Calculated properties

Al<sub>3</sub>Lu (space group Pm-3m), Lu on Al's site paired with interstitial Al, lowest-energy configuration found by RPBE + dilute-defect thermodynamics with r²SCAN vibrations (remark: not checked against measurements) -> log10 of the equilibrium defect concentration per lattice site at 400 °C in the stoichiometric crystal -18.5, base-10 logarithm of the equilibrium number of defects per lattice site at 400 °C in off-stoichiometric material with 0.2 at.% excess aluminum -23.7, base-10 logarithm of the equilibrium number of defects per lattice site at 400 °C in off-stoichiometric material with 0.2 at.% excess lutetium -11.4
Al3Nb (space group I4/mmm), Nb on Al's site, site of multiplicity 2 and symmetry 4/mmm, D022 structure by r²SCAN + dilute-defect thermodynamics with r²SCAN vibrations (remark: not checked against measurements) -> log10 of the equilibrium defect concentration per lattice site at 400 °C in the stoichiometric crystal -13.5, base-10 logarithm of the equilibrium number of defects per lattice site at 400 °C in off-stoichiometric material with 0.2 at.% excess aluminum -27.9, base-10 logarithm of the equilibrium number of defects per lattice site at 400 °C in off-stoichiometric material with 0.2 at.% excess niobium -2.7